formula & space group & method & remark & E_f [eV/atom] \\
\hline
Pd2Au7Sn3 & P3m1 & DFT (PBE) & doubtful: it includes the strain energy of another functional's geometry & -0.11 \\